Calculated properties

We ran DFT-PBEsol on K2TlInO2Se2 in Pmm2 (1 + 1 superlattice) and found that its average distance d_avg from Tl to the 2 nearest atoms is 2.210 Å.